Within PBEsol+DMFT, Na₂ScRuO₆ (sodium scandium ruthenium oxide) [I4/mmm] is found to have a largest lasting moment of a d shell in the paramagnet of 0.295 μB, a largest instantaneous moment of a d shell of 1.724 μB and a mass enhancement of the quasiparticles of 1.161.
Within PBEsol+DMFT, AsBaMoO₆ [P3̄1c] is found to have a largest lasting moment of a d shell in the paramagnet of 0.785 μB and a largest instantaneous moment of a d shell of 1.635 μB.
Within PBEsol+DMFT, Mn6FeGaC2 [Fm-3m] is found to have a largest lasting moment of a d shell in the paramagnet of 2.170 μB, a largest instantaneous moment of a d shell of 2.622 μB and a mass enhancement of the quasiparticles of 3.373.
Within PBEsol+DMFT, L12 FePd₃ (uniaxially strained by -2.4% along [110], zero transverse strain) is found to have a largest lasting moment of a d shell in the paramagnet of 2.947 μB and a largest instantaneous moment of a d shell of 3.062 μB.
intermetallic MnFe₄PdCo₂ [Pmmm] was studied in PBEsol+DMFT, where its largest lasting moment of a d shell in the paramagnet equals 2.568 μB and its largest instantaneous moment of a d shell equals 3.063 μB.
Within PBEsol+DMFT, ThCr2Si2-type Co₂P₂Sm is found to have a largest lasting moment of a d shell in the paramagnet of 0.378 μB, a largest instantaneous moment of a d shell of 1.391 μB and a mass enhancement of the quasiparticles of 1.713.
Within PBEsol+DMFT, GeMn₃Te₄ [I4̄2m] (remark: not the ground state) is found to have a largest lasting moment of a d shell in the paramagnet of 4.808 μB and a largest instantaneous moment of a d shell of 4.828 μB.
Within PBEsol+DMFT, intermetallic Cd₂LaRh [Cmcm] (uniaxial strain ε = +2% along [010]) is found to have a largest lasting moment of a d shell in the paramagnet of 0.039 μB, a largest instantaneous moment of a d shell of 1.089 μB and a mass enhancement of the quasiparticles of 1.036.
intermetallic Pt₂NiAl₃ [P4/mmm] was studied in PBEsol+DMFT, where its largest lasting moment of a d shell in the paramagnet equals 0.035 μB, its largest instantaneous moment of a d shell equals 0.929 μB and its mass enhancement of the quasiparticles equals 1.052.
TiPt3Se6Te2 [P3m1] (on the lattice of HfPt3Se6Te2) was studied in PBEsol+DMFT, where its largest lasting moment of a d shell in the paramagnet equals 0.229 μB, its largest instantaneous moment of a d shell equals 1.463 μB and its mass enhancement of the quasiparticles equals 1.175.
ClSV [C2/m] (uniaxially strained by -2.4% along [010], zero transverse strain) was studied in PBEsol+DMFT, where its largest lasting moment of a d shell in the paramagnet equals 0.629 μB, its largest instantaneous moment of a d shell equals 1.873 μB and its mass enhancement of the quasiparticles equals 1.780.
Within PBEsol+DMFT, intermetallic Ni₅Cu₂Au₂ [Immm] ((001) in-plane biaxial strain of +2%) is found to have a largest lasting moment of a d shell in the paramagnet of 0.359 μB, a largest instantaneous moment of a d shell of 1.022 μB and a mass enhancement of the quasiparticles of 2.484.
intermetallic RuPtAgAl [F4̄3m] was studied in PBEsol+DMFT, where its largest lasting moment of a d shell in the paramagnet equals 0.498 μB, its largest instantaneous moment of a d shell equals 1.570 μB and its mass enhancement of the quasiparticles equals 1.324.
CrAu5As [P4/mmm] was studied in PBEsol+DMFT (remark: not the ground state), where its largest lasting moment of a d shell in the paramagnet equals 4.464 μB and its largest instantaneous moment of a d shell equals 4.527 μB.
Within PBEsol+DMFT, intermetallic Mn₂Pt₂Ni₇ [C2/m] is found to have a largest lasting moment of a d shell in the paramagnet of 3.397 μB and a largest instantaneous moment of a d shell of 3.590 μB.
cubic perovskite samarium nickelate was studied in PBEsol+DMFT, where its largest lasting moment of a d shell in the paramagnet equals 0.447 μB, its largest instantaneous moment of a d shell equals 1.298 μB and its mass enhancement of the quasiparticles equals 2.366.
Within PBEsol+DMFT, CuP₂S₆V [P2/c] (remark: not the ground state) is found to have a largest lasting moment of a d shell in the paramagnet of 2.661 μB and a largest instantaneous moment of a d shell of 2.896 μB.
Within PBEsol+DMFT, intermetallic TaNiGa [F4̄3m] is found to have a largest lasting moment of a d shell in the paramagnet of 0.000 μB and a largest instantaneous moment of a d shell of 1.052 μB.
La₂Ni₄InSi₃ (lanthanum nickel indium silicide) [P4̄m2] was studied in PBEsol+DMFT, where its largest lasting moment of a d shell in the paramagnet equals 0.083 μB, its largest instantaneous moment of a d shell equals 1.002 μB and its mass enhancement of the quasiparticles equals 1.183.
S₃Se₅V₃Zr [Cm] was studied in PBEsol+DMFT, where its largest lasting moment of a d shell in the paramagnet equals 0.923 μB, its largest instantaneous moment of a d shell equals 1.984 μB and its mass enhancement of the quasiparticles equals 1.769.
SrCoMgGa2 [P4/mmm] was studied in PBEsol+DMFT, where its largest lasting moment of a d shell in the paramagnet equals 0.190 μB, its largest instantaneous moment of a d shell equals 1.333 μB and its mass enhancement of the quasiparticles equals 1.185.
Within PBEsol+DMFT, intermetallic Mn₄Ni₃Al [Immm] is found to have a largest lasting moment of a d shell in the paramagnet of 1.623 μB, a largest instantaneous moment of a d shell of 2.527 μB and a mass enhancement of the quasiparticles of 2.550.
Within PBEsol+DMFT, C₆CoCs₂N₆Na [Fm3̄m] is found to have a largest lasting moment of a d shell in the paramagnet of 0.000 μB and a largest instantaneous moment of a d shell of 1.255 μB.
intermetallic ScHfCoZn [P4mm] was studied in PBEsol+DMFT, where its largest lasting moment of a d shell in the paramagnet equals 0.387 μB, its largest instantaneous moment of a d shell equals 1.466 μB and its mass enhancement of the quasiparticles equals 1.325.
Within PBEsol+DMFT, intermetallic Ru₃Pd₃Al₅Sn [Cmm2] (+1% (001) biaxial strain, out-of-plane dimension fixed) is found to have a largest lasting moment of a d shell in the paramagnet of 0.061 μB, a largest instantaneous moment of a d shell of 1.378 μB and a mass enhancement of the quasiparticles of 1.053.
intermetallic Zr₃Fe₂Rh [P4/mmm] was studied in PBEsol+DMFT, where its largest lasting moment of a d shell in the paramagnet equals 0.509 μB, its largest instantaneous moment of a d shell equals 1.751 μB and its mass enhancement of the quasiparticles equals 1.595.
Sr3MgFe2O9 [P-3m1] (-4.5% biaxial strain in the (0001) plane) was studied in PBEsol+DMFT, where its largest lasting moment of a d shell in the paramagnet equals 2.806 μB and its largest instantaneous moment of a d shell equals 3.078 μB.
Ru2Ir9Co [P4/mmm] was studied in PBEsol+DMFT, where its largest lasting moment of a d shell in the paramagnet equals 0.360 μB, its largest instantaneous moment of a d shell equals 1.562 μB and its mass enhancement of the quasiparticles equals 1.133.
Within PBEsol+DMFT, intermetallic Co₂AgAl₃ [P3m1] is found to have a largest lasting moment of a d shell in the paramagnet of 1.348 μB, a largest instantaneous moment of a d shell of 1.782 μB and a mass enhancement of the quasiparticles of 3.182.
Ti2Si [I4/mcm] was studied in PBEsol+DMFT, where its largest lasting moment of a d shell in the paramagnet equals 0.068 μB, its largest instantaneous moment of a d shell equals 1.646 μB and its mass enhancement of the quasiparticles equals 1.170.
PdB [Cmcm] was studied in PBEsol+DMFT, where its largest lasting moment of a d shell in the paramagnet equals 0.021 μB, its largest instantaneous moment of a d shell equals 0.857 μB and its mass enhancement of the quasiparticles equals 1.038.
Within PBEsol+DMFT, CoRhCl₆ (cobalt rhodium chloride) [R3̄] (at a pressure of 12 GPa) is found to have a largest lasting moment of a d shell in the paramagnet of 0.029 μB and a largest instantaneous moment of a d shell of 1.207 μB.